Computed values

- scandium aluminum indium nitride (Sc5Al2InN8) [No. 35]: PBE (remark: doubtful: it includes the strain energy of another functional's geometry) alloy formation enthalpy from the Cmm2 parent compounds Sc5Al3N8 and Sc5In3N8 35.68 meV/atom